Computed values

NaTi2N3 [I4/mmm, no. 139] | DFT (r2SCAN) | net spin moment: 0.00 μB per atom
D022 VNi3 | DFT (r2SCAN) | net spin moment: 0.00 μB per atom
RbHg2In4 [I4/mmm, no. 139] | r2SCAN+rVV10 | net spin moment: 0.00 μB per atom
NaTa3N5 [Cmcm, no. 63] | DFT (r2SCAN) | net spin moment: 0.00 μB per atom
hR24-WB3 | DFT (r2SCAN) | net spin moment: 0.00 μB per atom
Pr3SbTe2 [C2/m, no. 12] | r2SCAN+rVV10 (remark: 4f moments left out) | net spin moment: 0.00 μB per atom
MnCo2Al4 [P4/mmm, no. 123] | DFT (r2SCAN) | net spin moment: 0.39 μB per atom
olivine-type MgAl2S4 | DFT (r2SCAN) | net spin moment: 0.00 μB per atom
La11Sn10 [I4/mmm] | DFT (r2SCAN) | net spin moment: 0.00 μB per atom
YCu2Sb2 [P4/nmm, no. 129] | r2SCAN+rVV10 | net spin moment: 0.00 μB per atom
NiVTe2 [P-3m1] | DFT (r2SCAN) (remark: the magnetic order is undecided) | net spin moment: 0.00 μB per atom
Y2GaP [Cmcm, no. 63] | DFT (r2SCAN) | net spin moment: 0.00 μB per atom
Ba6PtAg [P-31c, no. 163] | DFT (r2SCAN) | net spin moment: 0.06 μB per atom
Ta2CrB2 [P4/mbm, no. 127] | DFT (r2SCAN) | net spin moment: 0.00 μB per atom
Ag2ZnSiTe4 [I-4, no. 82] | DFT (r2SCAN) | net spin moment: 0.00 μB per atom
Ni5(SeO3)4Br2 [P-1] | r2SCAN+U | net spin moment: 0.00 μB per atom
Li2HgSiO4 [I-42m, no. 121] | DFT (r2SCAN) | net spin moment: 0.00 μB per atom
AgCdAlTe3 [C222, no. 21] | hybrid DFT (HSE06) | net spin moment: 0.00 μB per atom
orthorhombic perovskite NdGaO3 | DFT (r2SCAN) (remark: 4f moments left out) | net spin moment: 0.00 μB per atom
Sc3AsTe3 [Pm-3m, no. 221] | r2SCAN+rVV10 | net spin moment: 0.00 μB per atom
SrGeOSe2 [P2_12_12_1, no. 19] | r2SCAN+rVV10 | net spin moment: 0.00 μB per atom
Tm2Ir3Ga9 [Cmcm, no. 63] | DFT (r2SCAN) (remark: 4f moments left out) | net spin moment: 0.00 μB per atom
As2O5 [P4_12_12, no. 92] | r2SCAN+rVV10 | net spin moment: 0.00 μB per atom
Sr2Sc2Sn2O [I4/mmm, no. 139] | hybrid DFT (HSE06) | net spin moment: 0.00 μB per atom